AuMgSb (F-43m), under biaxial strain of +2% in the (001) plane, other dimensions fixed; WC; density of electronic states g(E) within roughly 0.2 eV on either side of the Fermi level: 0.196 states/eV per atom; average vF: 7.170 10⁵ m/s
kyanite (Al2SiO5) (P-1), -2.4% uniaxial strain along [100]; WC; calculated smallest direct gap: 5.905 eV [experiment: unstrained Al2SiO5 (kyanite, P-1): band gap 9.4 eV (300 K, normal-incidence specular reflectance)]